Calculations on CoPt5Zn4 (P4/mmm) (ε_biax = +1% in the (001) plane) with r2SCAN meta-GGA yield an out-of-plane strain ε⊥ for the (001) orientation of -1.262 %.

Calculations on Ca2MgSi2Se7 (P-421m) with GGA-PBEsol yield a heat of formation of -1.04 eV atom⁻¹.

With SOGGA, we obtain for Ba2NiAl (R3m) an average DOS within approximately ±0.2 eV of the Fermi level of 1.063 states/eV per atom and an average Fermi velocity of 3.000 10⁵ m/s.

With GFN1-xTB (tight binding), we obtain for ordered Ga0.625Al0.375As (Cm) (2 GPa) a mean atomic volume of 22.4 Å^3/atom.

Calculations on Al2PbZrO6 (R3) with GGA-PBEsol yield a heat of formation of -2.73 eV atom⁻¹.

Calculations on Hf2ScN (P6_3/mmc) (ε_biax = -3% in the (10-10) plane) with GGA-PBEsol yield a mean atomic volume of 16.4 Å^3/atom.

With r²SCAN+SOC, we obtain for Ti2Ta3Si4 (P2_1/c) a mean atomic volume of 15.6 Å^3/atom.

With DFT-LDA, we obtain for FeCoIn (P6_3/mmc) a magnetic moment per atom of 1.15 μ_B/atom.

Calculations on Cu6SnWSe8 (F-43m) with r2SCAN meta-GGA yield a heat of formation of -0.38 eV atom⁻¹.

Calculations on LiHfIrSi (F-43m) with GGA-PBEsol yield a reciprocal of the direction-averaged inverse hole effective mass of 0.660 mₑ, a VRH shear modulus G of 85.10 GPa, a Hill Young's modulus EH of 220.5 GPa, a C11 of 253.4 GPa and a C12 of 142.6 GPa.

Calculations on Sr2YO3 (P-3m1) (P3m1 order with 17% unlike pairs) with GGA-PBEsol yield an average DOS within approximately ±0.4 eV of the Fermi level of 0.197 states/eV per atom and a relative energy taking the P-3m1 atomic ordering with 33% unlike-species pairs as zero of 13.01 meV atom⁻¹.

With r2SCAN meta-GGA, we obtain for ordered Hf0.75Zr0.25S2 (Pmmm) a mass density of 6.124 g/cm3, a nearest-neighbor distance averaged over all atoms of 2.654 Å, a lattice constant a of 4.541 Å, a b-axis length of 6.226 Å, a lattice parameter c of 8.471 Å and a ⟨dNN⟩ (S site, 4-fold coordination) of 2.692 Å.